Simulation summary

Task: estimate the MEAM (force field) result for SiC3 (space group P-4m2) (remark: doubtful: the cell and its end members may not have kept one structure).
Answer: enthalpy of mixing ΔH_mix with respect to pure Fd-3m silicon and Fd-3m carbon -33.68 meV atom⁻¹

Task: estimate the DFT-PBE result for a 2D sheet of In4Se2TeS (remark: doubtful).
Answer: VBM depth below vacuum 5.76 eV

Task: estimate the DFT-r2SCAN result for the CoWP (0 0 1) surface (space group Pnma) (film thickness 6.7 Å).
Answer: density of states within about 0.2 eV of the Fermi energy 0.560 states/eV per atom

Task: estimate the AM05 result for HfSnSe2S2 (space group Cm).
Answer: calculated bandgap energy 0.59 eV

Q: What does PBE+D3(BJ) give for SnHgSe2 (space group Cm)?
A: The average volume per atom is 26.3 Å3/atom.

Task: estimate the DFT-PBEsol result for the Cu2Al3 (10-11) surface (space group R-3m) (film thickness 9.8 Å) (remark: doubtful).
Answer: density of states within about 0.2 eV of the Fermi energy 0.301 states/eV per atom

Q: What does GFN1-xTB (tight binding) give for a neutral Nb vacancy in NbWS4 (space group P-6m2) (24-atom supercell)?
A: The density of states within about 0.4 eV of the Fermi energy is 0.491 states/eV per atom.

Q: What does DFT-r2SCAN give for substitutional B on the C site (next to 6 Zr) in ordered Zr0.75Ti0.25C (space group Pm-3m) (1/16 substitution)?
A: The substitutional energy is 1.58 eV.